{"compound": "the gas-phase dissociative electron attachment e⁻ + FeBr(CO)4 → Fe(CO)4 + Br⁻", "method": "B2GP-PLYP-D3(BJ)//ωB97X-D3(BJ)", "remark": "not checked against measurements; a ground state's spin is unsure; spin-contaminated", "thermochemical onset at 0 K [eV]": -0.49}
{"compound": "one Al atom on free-standing monolayer h-BN with a six-atom hole (one ring) whose 6 rim atoms each carry one H", "method": "rev-vdW-DF2 on r²SCAN+rVV10 geometries", "remark": "not checked against measurements", "barrier to cross the sheet from its landing position [eV]": 1.04}